Cr4O2SeS (space group Pm) by DFT-r2SCAN -> E_form -1.26 eV per atom
Nd4Si2O7S3 (space group I4_1/amd) by DFT-r2SCAN -> E_form -3.16 eV per atom